DFT results

* Pd3Tl2Se2 (R-3m), P substituting for Se, 1 in 8: MS-B86bl mean density of states in a window of roughly ±0.4 eV centred on EF 0.474 states/eV per atom
* HfTaN (P4/nmm), (100) surface, 8.2 Å film: hybrid DFT (HSE06) mean density of states in a window of roughly ±0.2 eV centred on EF 0.460 states/eV per atom
* Pt2NiAg (P4/mmm), (110) surface, 7.7 Å film: DFT (PBEsol) mean nearest-neighbour (NN) spacing 2.592 Å, extent of the slab's atomic coordinates along the surface normal 6.125 Å, minimum interatomic distance 2.512 Å
* ScTiIr(10-10) surface (P-62m, No. 189), 15.0 Å thick film: vdW-DF3-opt1 mean density of states in a window of roughly ±0.2 eV centred on EF 1.237 states/eV per atom
* Fe3Ir13 (Amm2, No. 38), neutral iron antisite on the iridium site (Fe_Ir) (site 3 of 7), Ir-rich limit, 32-atom supercell: DFT (PBEsol) formation enthalpy 0.1 eV
* CoAuCuSn3 (P-3m1): DFT (PBEsol) formation energy from the elements -0.1 eV per atom
* Ba4TeSeH4 (Cmmm, No. 65): DFT-LDA bulk modulus B0 42 GPa
* RuB (I4_1md, No. 109): DFT (r2SCAN) mean density of states in a window of roughly ±0.2 eV centred on EF 0.611 states/eV per atom, mean magnitude of the group velocity on the Fermi surface 3.264 10⁵ m/s
* Hf2PdSi2(100) surface (Immm, No. 71), 5.7 Å thick film: DFT (PBEsol) surface energy σ 2.4 J/m2
* Fe6Co2N, (101) film, about 8 Å thick (on the ordered crystal's own axes), with Ni for the outermost Co: DFT (PBEsol) E_vac − EF 4.9 eV
* Eu2Mg4SiGe3 (Amm2): BEEF-vdW (remark: doubtful: it includes the strain energy of another functional's geometry) mixing energy relative to EuMg2Ge2 and EuMg2Si2 in the I4/mmm structure 2.805 meV per atom
* KAlTi2O6 (C2/c, No. 15): hybrid DFT (HSE06) V/N 15 Å³ per atom
* PdCo3SiGe3 (Cm): HSE12s mean density of states in a window of roughly ±0.2 eV centred on EF 0.222 states/eV per atom
* V3Co (Pm-3n), Ge substituting for V, 1 in 24: hybrid DFT (HSE06) mean density of states in a window of roughly ±0.4 eV centred on EF 0.522 states/eV per atom
* Mg6NiO8 (Fm-3m, No. 225), neutral vacancy on the magnesium sublattice (V_Mg), supercell size: 30 atoms: hybrid DFT (HSE06) calculated maximum bandgap in the neighbourhood of the Fermi energy 1.779 eV, calculated electronic gap between occupied and empty levels 0.217 eV, total spin magnetic moment of the cell 2 μB, largest local magnetic moment (spin contribution) 0.430 μB
* ZrVSnSe6 (Cm, No. 8): N12 total magnetic moment per atom 0.1 μ_B/atom
* Nb5Ru6Pt (Immm), (001) surface, 6.3 Å film: r²SCAN+SOC (remark: doubtful: it includes the strain energy of another functional's geometry) surface energy σ 2.7 J/m2
* CsLiI2 (Immm, No. 71): PET-OMat-S (machine-learned potential) bulk modulus B0 10 GPa
* BaCuSn3(100) surface (I4mm, No. 107), 9.8 Å thick film: DFT (r2SCAN) (remark: doubtful: it includes the strain energy of another functional's geometry) surface energy σ 0.5 J/m2
* ScHfIrPd(110) surface (F-43m, No. 216), 6.9 Å thick film: vdW-DF-C09 mean density of states in a window of roughly ±0.2 eV centred on EF 0.715 states/eV per atom
* Si8Ge3Sn5 (P1, No. 1), neutral vacancy on the germanium sublattice (V_Ge) (next to 1 Si and 3 Sn), supercell size: 32 atoms: hybrid DFT (HSE06) calculated electronic gap between occupied and empty levels 0.000 eV
* ScPdCu (Cmcm, No. 63), neutral scandium antisite on the copper site (Sc_Cu), 36-site supercell, all Δμ = 0 relative to the elemental phases: PET-OMat-S (machine-learned potential) formation enthalpy -0.2 eV
* CBiO3, neutral C vacancy in a sheet, 40-atom cell: hybrid DFT (HSE06) (remark: doubtful) electron affinity (EA) 5.0 eV
* WNi2Cu (P4/mmm, No. 123): SevenNet-l3i5 (machine-learned potential) formation energy from the elements 0.0 eV per atom
* B6Sb (R-3m): MACE-MPA-0 (machine-learned potential) V/N 11 Å³ per atom
* SnLaBiPbO6 (R3, No. 146): hybrid DFT (HSE06) calculated E_gap 2.8 eV
* MnBiO4 (Cmmm, No. 65), magnesium replacing manganese (Mg_Mn), 1 out of 4: OFR2 mean density of states in a window of roughly ±0.4 eV centred on EF 0.165 states/eV per atom, DOS spin polarization near EF 24.69 %, total spin magnetic moment of the cell 9.701 μB, largest local magnetic moment (spin contribution) 3.422 μB
* Rh5CuAl4(110) surface (P4/mmm, No. 123), 8.4 Å thick film: HISS E_vac − EF 4.7 eV
* Fe2P2O7 (C2/m, No. 12), neutral vacancy on the oxygen sublattice (V_O) (site 1 of 3), supercell size: 33 atoms: DFT (r2SCAN) average outward breathing displacement of the defect's nearest neighbours -0.052 Å, largest displacement of a host atom 0.706 Å
* TiIrP (P-62m): vdW-DF2 (remark: doubtful: it includes the strain energy of another functional's geometry) formation energy from the elements -0.7 eV per atom
* NbAuIn (P6_3/mmc, No. 194): hybrid DFT (HSE06) V/N 19 Å³ per atom
* Ni2AgIn (P-3m1, No. 164): DFT (r2SCAN) mean density of states in a window of roughly ±0.4 eV centred on EF 0.826 states/eV per atom